Computed values

rhombohedral TaLiO3 (R3c), LiNbO3-type phase, uniaxially strained normal to (10-10), no Poisson relaxation | r2SCAN | length of the most stretched Li–O bond at 0% tensile strain: 2.034 Å | length of the most stretched Li–O bond at 1.2% tensile strain: 2.059 Å | length of the most stretched Li–O bond at 3% tensile strain: 2.101 Å | length of the most stretched Li–O bond at 6% tensile strain: 2.201 Å | length of the most stretched Li–O bond at 7.5% tensile strain: 2.287 Å | length of the most stretched Li–O bond at 8.1% tensile strain: 2.357 Å